DFT results

We ran r2SCAN meta-GGA on ScPtAu2 in P4mm and found that its per-atom electron population of the occupied Sc(3d) states is 1.8, its mean energy of the filled scandium 3d states measured from the Fermi level is -2.99 eV, its per-atom electron population of the occupied Pt(5d) states is 9.1, its mean energy of the filled platinum 5d states measured from the Fermi level is -3.11 eV, its per-atom electron population of the occupied Au(5d) states is 9.7 and its mean energy of the filled gold 5d states measured from the Fermi level is -4.83 eV.